First-principles data

K2CdP2O7 (space group C2/c) was studied in r2SCAN meta-GGA, where its ρ equals 3.64 g/cm3, its ΔE vs. competing phases equals -25 meV atom⁻¹ and its cohesive energy equals 4.79 eV per atom. Within r2SCAN+rVV10, Ba3SnN (space group Pnma) is found to have a current spin polarization P (majority minus minority) of 0.0 %, a root-mean-square Fermi speed ⟨v_F²⟩^(1/2) of 4.95 10⁵ m/s, an ωp,min over all directions of 0.35 eV, a product of bulk resistivity and electron mean free path of 69.2 10⁻¹⁶ Ω m², a resistivity–mean free path product along the most favorable axis of 25.1 10⁻¹⁶ Ω m² and a ρ0λ along the worst transport axis of 861.4 10⁻¹⁶ Ω m². Within HSE06 hybrid DFT, LiHg2S2I (space group Cmc21) is found to have a computed E_gap of 1.95 eV. Within r2SCAN, harmonic, SrCaPd2H4 (space group P4/mmm) is found to have a lowest Γ-point optical phonon frequency (r2SCAN, negative if imaginary) of 85 cm-1, a r2SCAN maximum zone-center phonon frequency without the nonanalytic correction of 1093 cm-1, a lowest cell-doubling phonon frequency (r2SCAN, negative if imaginary) of 52 cm-1, a frequency of the most unstable phonon mode from r2SCAN (negative, or 0 if all modes are stable) of 0 cm-1, a max. phonon freq. (r2SCAN) of 1093 cm-1 and an average phonon frequency (r2SCAN) of 465 cm-1. CsZnAs (space group P63/mmc) was studied in HSE06 hybrid DFT, where its computed E_gap equals 1.13 eV. Within DFT (PBE), InPb2Te (space group R-3m) (wavelength: 532, thickness: 10) is found to have a chroma √(a*² + b*²) of 3, a solar absorptivity of a planar surface of 22 %, a daylight transmission through a film of thickness 10 nm of 24 % and a width of the energy window where the principal components of Re ε differ in sign of 0.00 eV. Within r2SCAN, for the best-conducting or the mean polarisation, SrGa2Al2 (space group I4/mmm) is found to have a lowest plasmon excitation energy (polarization-averaged or polarized along the best-conducting direction) of 13.32 eV. HfTe (space group P4/nmm) was studied in DFT (PBEsol), where its resistivity of a square wire of width 8 nm at 300 K equals 95.4 uOhm cm.